Simulation summary

## CrMn6GaN2 (P4/mmm)
r2SCAN results
volume-normalized absorption cross section of a small nanosphere in water (400–700 nm): 14 μm²/μm³
volume-normalized absorption cross section of a small nanosphere in water (700–1350 nm): 6.9 μm²/μm³